| formula | symmetry | method | formation energy [eV/atom] |
|---|---|---|---|
| SnPt2O6 | Pm | r²SCAN | -0.98 |
| ordered TiSe0.5S1.5 | P-3m1 | r²SCAN | -1.45 |
| CsI2Cl5 | P21/m | r²SCAN+rVV10 | -0.87 |
| CuCo2 | Immm | r²SCAN | 0.12 |